First-principles data

[SevenNet-0 (machine-learned potential)] La2ScNi9 [R-3m]: wavenumber of the lowest-lying optical phonon at the Brillouin zone centre (negative if imaginary) = 70.09 cm-1
[PET-OMat-S (machine-learned potential)] Nb3Ru4Ag intermetallic [I4/mmm]: wavenumber of the lowest-lying optical phonon at the Brillouin zone centre (negative if imaginary) = 80.40 cm-1
[PET-MAD-S 1.6 (machine-learned potential)] HgZn3S2Se2 [Pmm2]: wavenumber of the lowest-lying optical phonon at the Brillouin zone centre (negative if imaginary) = 24.67 cm-1
[SevenNet-0 (machine-learned potential)] SrNi2Ga2 [I4/mmm]: wavenumber of the lowest-lying optical phonon at the Brillouin zone centre (negative if imaginary) = 39.93 cm-1
[SevenNet-0 (machine-learned potential)] zinc chromium nickel oxide (Zn5CrNi2O8) [P4/mmm]: wavenumber of the lowest-lying optical phonon at the Brillouin zone centre (negative if imaginary) = 86.90 cm-1
[HSEsol] C3NH5I, two-dimensional crystal, at the lattice parameters of C3NH5Br: wavenumber of the lowest-lying optical phonon at the Brillouin zone centre (negative if imaginary) = 15.90 cm-1
[PET-OMat-S (machine-learned potential)] Co5CuGa4 intermetallic [P4/mmm]: wavenumber of the lowest-lying optical phonon at the Brillouin zone centre (negative if imaginary) = 77.40 cm-1
[PET-OMat-S (machine-learned potential)] Ru4CoCu3Al8 [Amm2]: wavenumber of the lowest-lying optical phonon at the Brillouin zone centre (negative if imaginary) = 92.98 cm-1
[GFN1-xTB (tight binding)] SiSn [F-43m], +0.75% biaxial strain parallel to (111): wavenumber of the lowest-lying optical phonon at the Brillouin zone centre (negative if imaginary) = 355.9 cm-1
[PET-OMat-S (machine-learned potential)] CaScSn6 intermetallic [P4/mmm]: wavenumber of the lowest-lying optical phonon at the Brillouin zone centre (negative if imaginary) = 49.15 cm-1
[PET-MAD-S 1.6 (machine-learned potential)] Y2ZrIr3 intermetallic [P4/mmm]: wavenumber of the lowest-lying optical phonon at the Brillouin zone centre (negative if imaginary) = 51.63 cm-1
[r²SCAN] MgZrPdAg intermetallic [F-43m]: wavenumber of the lowest-lying optical phonon at the Brillouin zone centre (negative if imaginary) = 78.63 cm-1
[HSE06] Sc2LiGa2 intermetallic [P4/mbm]: wavenumber of the lowest-lying optical phonon at the Brillouin zone centre (negative if imaginary) = 81.89 cm-1
[PBEsol] MgTi2C [R3m]: wavenumber of the lowest-lying optical phonon at the Brillouin zone centre (negative if imaginary) = 114.1 cm-1
[PBEsol] NaLaRuH6 [F-43m]: wavenumber of the lowest-lying optical phonon at the Brillouin zone centre (negative if imaginary) = 158.1 cm-1
[MACE-MPA-0 (machine-learned potential)] Rb2KHg3Bi2 intermetallic [R-3m]: wavenumber of the lowest-lying optical phonon at the Brillouin zone centre (negative if imaginary) = -29.98 cm-1
[PBEsol] ringwoodite (dimagnesium silicate): wavenumber of the lowest-lying optical phonon at the Brillouin zone centre (negative if imaginary) = 201.9 cm-1, average ε_∞ = 3.059, directionally averaged long-wavelength refractive index = 1.749, refractive index difference n_e − n_o = 0.000 [observed: Mg2SiO4 (forsterite, Pnma): size of the birefringence = 0.035 (at 589 nm, gamma minus alpha); Mg2SiO4 (olivine): refractive index = 1.651 (at 589 nm, mean index)]
[r²SCAN] UCu5 intermetallic [F-43m]: wavenumber of the lowest-lying optical phonon at the Brillouin zone centre (negative if imaginary) = 102.5 cm-1
[SevenNet-l3i5 (machine-learned potential)] Ru5Mo3 intermetallic [P4/mmm]: wavenumber of the lowest-lying optical phonon at the Brillouin zone centre (negative if imaginary) = 75.64 cm-1
[SevenNet-l3i5 (machine-learned potential)] barium nickel germanide (BaNiGe3) [I4mm]: wavenumber of the lowest-lying optical phonon at the Brillouin zone centre (negative if imaginary) = 86.13 cm-1
[EAM (force field)] Co2Cu3Al4 [Pmmm]: wavenumber of the lowest-lying optical phonon at the Brillouin zone centre (negative if imaginary) = -44.95 cm-1
[optPBE-vdW] C10H2CuF12O4 [P-1]: wavenumber of the lowest-lying optical phonon at the Brillouin zone centre (negative if imaginary) = 30.58 cm-1
[PBEsol] Co3Fe2Pt intermetallic [P3m1]: wavenumber of the lowest-lying optical phonon at the Brillouin zone centre (negative if imaginary) = 47.57 cm-1
[SevenNet-l3i5 (machine-learned potential)] Pb2TiO3F2 [P4/nmm]: wavenumber of the lowest-lying optical phonon at the Brillouin zone centre (negative if imaginary) = -42.81 cm-1